{"compound": "HfO2 (hafnium oxide)", "space_group": "No. 29", "system": "O-O pair (O_{i}–O_{i}), charge +2, at a 3-fold site of O, C1 symmetry, local vibrational mode: the highest of 3, mainly a stretch of O-O", "method": "r²SCAN", "remark": "its lab check passed, but had no case like this", "mode frequency (harmonic) [1/cm]": 957, "ν̃_harm (¹⁶O → ¹⁸O at one nearby O and at the shortest-NN-distance O of the defect's 3) [1/cm]": 928, "ω_harm (¹⁶O → ¹⁸O at an O 1.46 Å from the defect O) [1/cm]": 934}